DFT results

Crystal, Space group, experiment, Method, Calculated Eg [eV]
InN, R3m, InN (phase not stated): band gap 0.7 eV (typical value), r²SCANh, 0.39